crystal, symmetry, system, method, remark, result
Y3MnAlPS6, #1, middle pair, HSE, not the ground state, computed largest energy gap near the Fermi level 0.611 eV; computed E_gap (HOMO-LUMO) 0.611 eV; total magnetization of the cell 8 Bohr magnetons; largest local spin magnetic moment μ_spin 4.138 Bohr magnetons; pair interaction energy E_int (negative values indicate attraction) 0.705 eV
Zr2TiGeO8, #44, "(100) surface plane, 9.9 Å film", HISS, -, ionization potential 8.54 eV
Zn7Se2Te5, #8, "substitutional Sb on the Te site (Sb_Te) (site 1 of 5), 1 in 15", MACE-MPA-0 (machine-learned potential), -, substitution energy E_sub 1.26 eV
ScTiP, #129, "neutral N interstitial defect (N_i), 48-atom cell, from the pure elements", SCAN+rVV10, doubtful: it includes the strain energy of another functional's geometry, formation enthalpy -2.10 eV
famatinite Cu3SbS4, -, "substitutional Ag on the Sb site (Ag_Sb), 1 in 4", r2SCAN+D3(BJ), -, density of states within about 0.4 eV of the Fermi energy 0.406 states/eV per atom
Ca2Cu4Zn3Al, #115, "neutral Zn monovacancy (V_Zn) (5-fold site), 30-atom cell, from the pure elements", HSE, doubtful: it includes the strain energy of another functional's geometry, formation enthalpy 0.63 eV
SrCoNi2, #166, "(11-20) surface plane, 4.0 Å film", DFT-LDA, -, density of states within about 0.2 eV of the Fermi energy 1.719 states/eV per atom; spin polarization near the Fermi level -75.04 %; largest local spin magnetic moment μ_spin 1.709 Bohr magnetons
CdSn4Te5, #139, -, r²SCAN, -, unit cell dimension a 4.472 Å; unit cell dimension c 31.43 Å; mass density 6.474 g/cm³; average nearest-neighbor distance ⟨d_NN⟩ 3.104 Å; closest atom–atom distance 3.047 Å
GdRu2B2, #70, "(001) surface plane, 4.9 Å film", HSE, -, density of states within about 0.2 eV of the Fermi energy 0.313 states/eV per atom; spin polarization near the Fermi level 4.63 %; largest local spin magnetic moment μ_spin 7.046 Bohr magnetons
Sc4InGaN2, P-6m2, "neutral N interstitial, 32-atom cell, from the pure elements", DFT-LDA, doubtful: it includes the strain energy of another functional's geometry, formation enthalpy -1.73 eV
pyrite-type PbO2, -, -, HSE, "doubtful: the k-mesh, or the interpolation on it, may be too coarse", computed E_gap (HOMO-LUMO) 0.020 eV
TaWAu, P4/nmm, "(100) surface, 6.6 Å film", SCAN+rVV10, -, work function φ 4.34 eV
MoFe2Al, #225, -, PET-OMat-S (machine-learned potential), not the ground state, cell volume per atom 12.5 Å³/atom
CoCu3Sn6, #14, "(001) surface plane, 4.6 Å film", DFT-LDA, -, work function φ 4.39 eV
CaIn6Sn, P4/mmm, -, r2SCAN+D3(BJ), doubtful, density of states within about 0.4 eV of the Fermi energy 0.408 states/eV per atom
ordered Mg0.5Cd0.25Hg0.25Te, #82, "substitutional P on the Te site (P_Te), 1 in 16", r2SCAN+D3(BJ), doubtful: it includes the strain energy of another functional's geometry, substitution energy E_sub 1.82 eV
Ti3Pt2Si3, #63, "substitutional Nb on the Ti site (Nb_Ti) (15-fold site), 1 in 18", r2SCAN+SOC, -, density of states within about 0.4 eV of the Fermi energy 0.538 states/eV per atom
MoFeRhNi, #119, -, r²SCAN, -, net magnetic moment μ 0.64 μB per atom
BaPt2Al2, #129, -, r²SCAN, -, density of states within about 0.2 eV of the Fermi energy 0.539 states/eV per atom
Mg2Pd3Cu3, #47, "substitutional Li on the Cu site (Li_Cu) (next to 4 Cu, 4 Mg and 4 Pd), 1 in 12", MACE-MPA-0 (machine-learned potential), -, substitution energy E_sub -0.27 eV
Ca2AuGa, #225, "neutral interstitial Ga (Ga_i), 32-atom cell, from the pure elements", N12, doubtful: it includes the strain energy of another functional's geometry, formation enthalpy 0.80 eV
cubic perovskite SrFeO3, -, "neutral Sr monovacancy (V_Sr), 35-atom cell", GGA-PBEsol, -, density of states within about 0.4 eV of the Fermi energy 0.309 states/eV per atom; spin polarization near the Fermi level -22.06 %; total magnetization of the cell 23.87 Bohr magnetons; largest local spin magnetic moment μ_spin 2.678 Bohr magnetons
CrRu3, #187, "(11-20) surface plane, 5.3 Å film", r2SCAN+rVV10, -, computed band gap 0.00 eV
K2Sn3Te5, #12, "(010) surface plane, 9.0 Å film", r²SCAN, -, ionization potential 4.61 eV
YSc3Rh4Te4, P-43m, -, evGW0@r2SCAN, -, computed band gap 0.69 eV
ZrHg, #123, -, mBEEF, -, density of states within about 0.4 eV of the Fermi energy 0.902 states/eV per atom
Ti4CrPd3, P4/mmm, "(110) surface, 10.3 Å film", MACE-MPA-0 (machine-learned potential), -, surface formation energy 1.72 J/m^2
Fe5CoRh2, #139, -, GGA-PBEsol, -, polycrystalline transverse sound velocity 3.269 km/s; elastic-constant Debye temperature T_D 472.6 K
MnPdO4, #12, "2D slab, 1 layer", rVV10, not the ground state, electron effective mass 1.37 mₑ
NbW2Mo, F-43m, "(110) surface, 4.5 Å film", WC, doubtful: it includes the strain energy of another functional's geometry, surface formation energy 3.23 J/m^2
Cd4Zn2S5Te, P3m1, "neutral Zn vacancy (next to 4 S), 36-atom cell, from the pure elements", r2SCAN+rVV10, -, formation enthalpy 4.03 eV
MgScInS4, #74, "substitutional Sb on the S site (Sb_S) (next to 1 In, 2 Mg and 1 Sc), 1 in 16", HSE, doubtful: it includes the strain energy of another functional's geometry, substitution energy E_sub 3.59 eV